Calculated properties

According to LDA, K3H2F (space group P-3m1) has a volume per atom of 18.7 Å^3/atom.

At the HSE06 level, In₂Ga₂N₃As (space group Cm, no. 8) shows a volume per atom of 16.0 Å^3/atom.

At the r²SCAN+SOC level, HfSnO4 (space group C2/c) shows a volume per atom of 11.3 Å^3/atom.

According to HSE06, Pd7Cd (space group Fm-3m) has a volume per atom of 15.4 Å^3/atom.